Within DFT-r2SCAN, ziesite (Cu₂O₇V₂) is found to have an average Bader volume per Cu atom of 10.8 Å3, an average Bader volume per V atom of 7.6 Å3 and an average Bader volume per O atom of 15.5 Å3.
Au₄BiY (P6/mmm) was studied in DFT-r2SCAN, where its average Bader volume per Y atom equals 14.5 Å3, its average Bader volume per Au atom equals 22.5 Å3 and its average Bader volume per Bi atom equals 24.6 Å3.
P₆Sc₅Zr (C2/m) was studied in DFT-r2SCAN, where its average Bader volume per Sc atom equals 10.5 Å3, its average Bader volume per Zr atom equals 13.4 Å3 and its average Bader volume per P atom equals 26.4 Å3.
Within DFT-r2SCAN, Mn5FeCo4 (P4/mmm) is found to have an average Bader volume per Mn atom of 10.9 Å3, an average Bader volume per Fe atom of 13.1 Å3 and an average Bader volume per Co atom of 12.7 Å3.